First-principles data

- dissociative (e,2e) ionization of gas-phase Fe(CO)3(N2) to CO⁺ and neutral Fe(CO)2(N2): PBE0-D3(BJ)//ωB97X-D3(BJ) (remark: not checked against measurements; the double hybrid and the other functionals disagree; a ground state's spin is unsure) thermochemical reaction threshold ΔE(0 K) 15.39 eV
- zinc-blende Si0.5Ge0.5 (F-43m), tantalum at the silicon position, an ordered alloy, charge +1, atom: Ge with 4 Si at 2.39 to 2.45 Å and 1 Ta at 3.00 Å, 3.0 Å from the defect: r2SCAN meta-GGA (remark: leaves out electrons in basins with no nucleus) ground-state q_Bader(Ge) -0.40 e, change in Ge Bader charge relative to the perfect crystal -0.05 e
- amorphous multicomponent oxide with In, Ga and Zn cations in a mole ratio of 1:3:2, Ga atom (neighbours O at 1.79, 1.82 and 1.83 Å; nearest metal In at 2.87 Å; 2.52 Å from the defect) with the most spin in its sphere at an O vacancy holding one H (charge 0; as H on metal; the missing O was bonded to 2 Ga and 1 Zn; nearest metals Ga at 1.9 Å, Zn at 1.9 Å, Ga at 2.5 Å, Ga at 3.2 Å and In at 3.4 Å): HSE06 on r²SCAN geometries (remark: not checked against measurements; a learned potential made the glass; this method's Ga and In couplings were 30 to 70% too small in two measured radicals; the isotropic part lacks core polarization; this form is never the stable one in HSE06) isotropic ⁶⁹Ga hyperfine interaction A_iso 1063 MHz, principal ⁶⁹Ga hyperfine coupling constant of smallest magnitude 1006 MHz, ⁶⁹Ga hyperfine coupling A_yy (intermediate-magnitude principal value) 1009 MHz, largest-magnitude principal value of the ⁶⁹Ga hyperfine tensor 1174 MHz
- organosilicate glass (SiCOH) with CH2 as a quarter of its bridges (modelled as Si32C16O48H32), one HCl molecule, at one cell's bottleneck, in a ring of 9 Si, 3 C and 6 O atoms, centred 0.81 Å from the nearest atom of the undisturbed glass, closest contact H to O 1.61 Å, at the transition state: r²SCAN+rVV10 (remark: the glass is a bond-switching model; the top is approximate, as no saddle converged) net AIM charge on the molecule -0.02 e, molecular bond distance d_mol 1.314 angstrom, max. glass-atom displacement 1.98 angstrom, glass strain energy 0.75 eV
- amorphous multicomponent oxide with In, Ga and Zn cations in a mole ratio of 2:1:1, O atom (bonded to 3 In and 1 Ga at 2.07 to 2.20 Å), defect-free, melt-quenched sample 6: r²SCAN with semicore states (remark: such values missed their lab check; a learned potential made the glass) ¹⁷O quadrupolar coupling constant C_Q 3.25 MHz
- Mo (Im-3m), free-standing 2.28 nm thick (111) film, 25 atomic layers, 300 K, current along [10-1]: PBEsol on rescaled r²SCAN geometries (remark: not checked against measurements) ballistic conductance normalised to width 15.5 G₀/nm, area-normalized ballistic conductance 0.533 ×10¹⁵ S/m², ratio of ballistic conductance per cross-sectional area to that of the bulk 0.432, σ/σ_bulk in the constant relaxation time approximation with τ = τ_bulk 0.169
- second intermediate in the aqueous cleavage of the Si-C bond of Si(OSiH3)3-CH3 (a cluster model of a low-k organosilicate) by NH2O⁻, 3 further explicit waters, etchant at 1 mol/L, associative path; at this point: adduct: B3LYP-D4/C-PCM Si–C distance to the leaving group 1.926 angstrom
- the reaction Rh(acac)(cod)* → Rh(cod)* + acac* on Rh(111), acac: acetylacetonate, cod: 1,5-cyclooctadiene: harmonic transition-state theory on RPBE//rev-vdW-DF2 (remark: the reactant is unbound in this method, so this means little) log10 k_fwd (s⁻¹) at 200 °C 12.9, log10 k_fwd (s⁻¹) at 300 °C 13.1, log10 k_fwd (s⁻¹) at 400 °C 13.1